NbMo3 (R-3m) by DFT (PBE) => atomic volume 16 Å^3/atom